r2SCAN ΔSCF on r2SCAN+rVV10 geometries gives a surface Cu atom (bonded to 9 Cu, and to Cl of the adsorbate; level with the adsorbate-free surface's top heavy atom; one of 6 alike) beside reacted Cl2 (split into 2 × Cl (on Cu)) on bare Cu(111) (coverage 1.14 per nm²) (remark: other products may be lower) a Cu 2p3/2 binding energy (referenced to the Fermi level, calibrated to one measured line) of 932.58 eV, a binding energy offset of the copper 2p3/2 photoemission peak from the substrate's own peak of -0.22 eV, an initial-state term of ΔEB(Cu 2p3/2) relative to the substrate line of -0.33 eV and a Cu 2p3/2 final-state shift vs. the substrate line of 0.11 eV.